Li5Mn2Fe3O10 in P-1 / r2SCAN+U / electrons per atom (filled shells, Mn 3d) 5.0 / band centre from the valence band top (filled shells, Mn 3d) -3.64 eV / electrons per atom (filled shells, Fe 3d) 5.7 / band centre from the valence band top (filled shells, Fe 3d) -6.47 eV / electrons per atom (filled shells, O 2p) 5.2 / band centre from the valence band top (filled shells, O 2p) -3.44 eV
orthorhombic Eu(OH)At in Pnma / r2SCAN / electrons per atom (filled shells, H 1s) 0.3 / band centre from the valence band top (filled shells, H 1s) -8.86 eV / electrons per atom (filled shells, At 6p) 5.3 / band centre from the valence band top (filled shells, At 6p) -4.16 eV
AuSc4N3 in P63/mmc / r2SCAN / electrons per atom (filled shells, Au 5d) 9.6 / band centre from the Fermi level (filled shells, Au 5d) -4.80 eV / electrons per atom (filled shells, Sc 3d) 1.5 / band centre from the Fermi level (filled shells, Sc 3d) -3.42 eV / electrons per atom (filled shells, N 2p) 4.3 / band centre from the Fermi level (filled shells, N 2p) -3.96 eV
La2Cu3GaAl4 in P-4m2 / r2SCAN / electrons per atom (filled shells, La 5d) 2.3 / band centre from the Fermi level (filled shells, La 5d) -2.06 eV / electrons per atom (filled shells, La 4f) 0.1 / band centre from the Fermi level (filled shells, La 4f) -1.68 eV / electrons per atom (filled shells, Cu 3d) 9.7 / band centre from the Fermi level (filled shells, Cu 3d) -3.32 eV
monoclinic Sc2Ti4Ga3C3 in C2/c / r2SCAN / electrons per atom (filled shells, Ga 4p) 2.5 / band centre from the Fermi level (filled shells, Ga 4p) -2.78 eV / electrons per atom (filled shells, C 2p) 3.4 / band centre from the Fermi level (filled shells, C 2p) -3.13 eV
tetragonal V2CuGa in P4/mmm / r2SCAN / electrons per atom (filled shells, V 3d) 4.0 / band centre from the Fermi level (filled shells, V 3d) -1.54 eV / electrons per atom (filled shells, Cu 3d) 9.6 / band centre from the Fermi level (filled shells, Cu 3d) -3.37 eV / electrons per atom (filled shells, Ga 4s) 1.2 / band centre from the Fermi level (filled shells, Ga 4s) -7.16 eV
monoclinic Fe2Ni5Pd5 in C2/m / r2SCAN / electrons per atom (filled shells, Fe 3d) 6.5 / band centre from the Fermi level (filled shells, Fe 3d) -3.71 eV / electrons per atom (filled shells, Ni 3d) 8.8 / band centre from the Fermi level (filled shells, Ni 3d) -1.98 eV / electrons per atom (filled shells, Pd 4d) 9.3 / band centre from the Fermi level (filled shells, Pd 4d) -3.36 eV
orthorhombic BaNiAl4 in Cmcm / r2SCAN / electrons per atom (filled shells, Ba 5p) 5.9 / band centre from the Fermi level (filled shells, Ba 5p) -12.92 eV / electrons per atom (filled shells, Ni 3d) 8.9 / band centre from the Fermi level (filled shells, Ni 3d) -2.23 eV / electrons per atom (filled shells, Al 3p) 2.3 / band centre from the Fermi level (filled shells, Al 3p) -2.75 eV